Simulation summary

r2SCAN run on D019 Ti3Sn (space group P63/mmc), -0.75% uniaxial strain along [0001] finished: V/N = 18 Å^3/atom
r2SCAN run on ZnHgCu3 (space group C2/c) finished: V/N = 14 Å^3/atom